DFT results

Dy₂GeSe (C2/c) by r2SCAN meta-GGA -> unscreened plasma frequency ω_p from the r²SCAN functional 2.01 eV, ρ(300 K) for 8 nm × 8 nm wire from r2SCAN 84.2 uOhm cm, r2SCAN electron-phonon resistivity at 77 K in the Ziman approximation 5.34 uOhm cm, τ_Drude (300 K, r2SCAN) 34.8 fs, temperature coefficient of resistivity (TCR) due to electron-phonon scattering at room temperature, calculated with r2SCAN 0.361 % per K, resistivity anisotropy ρ_max/ρ_min (r2SCAN) 1.24
LaInP₂S₆ (P2₁) by r2SCAN meta-GGA -> formation energy per atom -0.95 eV/atom
Ba6PtGeP (C2), (001) surface by r2SCAN meta-GGA -> surface energy 0.17 J/m²
BiO2 (C2/c) by strained cells' stresses (r2SCAN) -> longitudinal elastic modulus (AMSET input) 140 GPa
cesium barium lead chloride (Cs₂BaPbCl₆) (P2₁/c) by r2SCAN+rVV10 -> net magnetic moment μ 0.00 μB/atom
Ni₂Pd₃ intermetallic (C2/m), (211) facet by RPBE -> adsorption energy of atomic nitrogen at the GGA-RPBE level 0.21 eV, adsorption energy of N₂ calculated with the RPBE functional -0.16 eV, RPBE adsorption energy of N relative to that of N₂ 0.38 eV
BiSbSeS₃ (C2/m) by HSE06 hybrid DFT -> computed direct band gap 1.71 eV
Y3Ga2Ge2 (Immm) by r2SCAN meta-GGA -> B_0 84 GPa
rhenium technetium silicide (ReTc₂Si) (P4/mmm) by r2SCAN meta-GGA -> formation energy per atom -0.25 eV/atom
lanthanum aluminum titanium sulfide (La₃AlTiS₇) (P6₃) by r2SCAN meta-GGA -> shear elastic modulus 30 GPa, Young's modulus 77 GPa
lithium thioindate (R3̄m) by r2SCAN with the gap of HSE06, with independent particles -> largest principal refractive index in the long-wavelength limit 2.47, single-oscillator energy E_0 6.4 eV
calcium copper oxide (CaCu₂O₂) (I4₁/amd) by r2SCAN meta-GGA -> V/N 13.1 Å³/atom
LiGaB₂O₅ (Ima2) by r2SCAN, for one domain at 0 K -> abs(d_33) 1.8 pC/N
Pb₄Bi₃ intermetallic (I4̄3d) by r2SCAN, intrinsic part, bands filled at 300 K -> spin Hall conductivity σ_SH from the r2SCAN meta-GGA 987 ħ/e S/cm, SHC for spin along the spin-current direction (r2SCAN) 0 ħ/e S/cm
sodium tin arsenide (NaSn₂As₂) (R3̄m) by r2SCAN+rVV10 -> net magnetic moment μ 0.00 μB/atom
NiCu3Be4 (Im-3m), spin-orbit: if heavy by isotropic Eliashberg theory in r2SCAN -> r2SCAN-based isotropic Migdal–Eliashberg critical temperature corrected for spin-orbit interaction where applicable 0.1 K
ThSiH₂ (P3m1) by r2SCAN meta-GGA -> net magnetic moment μ 0.00 μB/atom
CsHTe (I4/m) by r2SCAN+rVV10 -> V/N 32.4 Å³/atom
Li3Nb3MoRu4Ge4 (R3m) by HSE06 hybrid DFT -> net magnetic moment μ 0.00 μB/atom
Li₂Cd₃SiTe₆ (P1), bands: hse06, direction: fastest, kelvin: 300, field: 100, length: 50 by ensemble Monte Carlo (on r2SCAN's valleys corrected by HSE06) -> electron v_d,max 0.92 10⁷ cm/s, E-field to attain 90% of max. electron velocity 44 kV/cm, electron peak-velocity field 60 kV/cm, drop in electron drift velocity from its peak to its value at twice the peak field 26 %, drift velocity of electrons in an electric field of 100 kV/cm 0.77 10⁷ cm/s, electron ⟨E⟩ at 100 kV/cm 0.469 eV
RbK2Na6Bi3 (P-3m1) by r2SCAN+rVV10 -> mass density 4.24 g/cc, energy relative to competing phases 0 meV atom⁻¹, E_coh 1.95 eV/atom
ZnGaAl₂ intermetallic (P4/mmm), (102) facet by r2SCAN+rVV10 -> work function 4.41 eV
Li₄Al₂Ti₅Nb₄O₂₅ (P1) by r2SCAN, of the electrons alone, at long wavelengths -> birefringence δ 0.127, real part of the refractive index 2.170
Ti₃Mn₄FeCo₄Ge₄ (R3m) by r2SCAN meta-GGA -> formation energy per atom -0.28 eV/atom
potassium cadmium scandium telluride (KCd₆ScTe₈) (P3̄m1) by HSE06 hybrid DFT -> computed direct band gap 1.87 eV
rhenium aluminum silicide (ReAlSi) (Fdd2) by r2SCAN meta-GGA -> B_0 229 GPa
Li₂Mg₃Ge₂Te₆ (R3̄m) by r2SCAN+rVV10 -> static dielectric constant κ 92.2
platinum gold telluride (PtAuTe₄) (P3̄m1) by r2SCAN+rVV10 -> photon-energy span of the hyperbolic band 0.00 eV, chroma √(a*² + b*²) 8, CIELAB L* 91, CIELAB red–green component -1, CIE 1976 colour parameter b* 8, minimum plasma energy over polarizations 3.47 eV
CaBi2O4 (R-3m) by HSE06+D3 -> computed bandgap 3.17 eV
Cd₄Te₃Se (P4̄3m), (210) facet by r2SCAN+rVV10 -> surface energy 0.57 J/m²
niobium vanadium phosphide (NbVP₄) (Cm) by r2SCAN meta-GGA -> mass density 4.97 g/cc, energy relative to competing phases 29 meV atom⁻¹, E_coh 4.80 eV/atom, DOS at E_F 0.06 per eV per atom
Ge₂B₂O₇ (C2/m), (100) facet by r2SCAN meta-GGA -> surface energy 0.29 J/m²